DFT results

formula & space group & case & functional & result \\
\hline
π-thulium orthoborate & - & - & r²SCAN & NN B–O separation 1.44 Å; NN Tm–O separation 2.19 Å \\
InGa$_{2}$Sn$_{3}$ & Pn$\bar{3}$m & 119Sn Mössbauer spectroscopy & r²SCAN & Sn IS vs. CaSnO$_{3}$ or SnO$_{2}$ 2.82 mm/s; Mössbauer quadrupole splitting of tin 0.06 mm/s \\
Ti$_{6}$NiIn$_{2}$ & P$\bar{6}$2m & - & r²SCAN & magnetic moment 0.0 μB per atom \\
Cs$_{3}$Mn$_{2}$SnBr$_{9}$ & P$\bar{3}$m1 & - & r2SCAN+U+rVV10 & average volume per atom 33 Å^3/atom \\